First-principles data

[DFT (r2SCAN)] Ir2Ni5Ga intermetallic (Fmmm, orthorhombic), (110) surface plane, t_film = 6.3 Å: electronic DOS in a window of about ±0.2 eV centered on the Fermi energy = 0.827 states/eV per atom, spin polarization near the Fermi level = -34.60 %, highest spin magnetic moment among all atomic sites = 0.811 μB
[MACE-MPA-0 (machine-learned potential)] ordered Ca2Pb3As3O12Br0.5Cl0.5 (P-3, trigonal): V/N = 16 Å^3/atom
[DFT (LDA)] Ca7PbO4Po4 (I-42m) (remark: doubtful: it includes the strain energy of another functional's geometry): E_mix (ref. Pb2OPo and Ca2OPo, both P4/nmm) = 31.26 meV per atom
[PET-OMat-S (machine-learned potential)] rubidium scandium telluride RbScTe2 (R-3m, rhombohedral) (remark: without LO-TO splitting): maximum zone-center phonon frequency (no LO-TO splitting) = 224 cm-1